{"compound": "NaLiAu2F8", "space_group": "C2/m", "system": "+1.2% biaxial strain in the (001) plane", "method": "GW (G₀W₀@r2SCAN)", "computed VBM–CBM gap [eV]": 6.7}
{"compound": "CsKNa2C4", "space_group": "#25", "method": "DFT-PBEsol", "computed VBM–CBM gap [eV]": 3.5}